First-principles data

LDA predicts that MgCuSbBr (space group P4/mmm, No. 123) has a ΔE_f of -0.26 eV atom⁻¹.